orthorhombic FeHf3B7 (Cmcm) by r2SCAN meta-GGA -> field gradient Vzz (Fe) -1.34 ×10²¹ V/m², field gradient's asymmetry (Fe) 0.25
Ba2ZrTiN4 (P4mm) by r2SCAN meta-GGA -> formation energy -1.52 eV/atom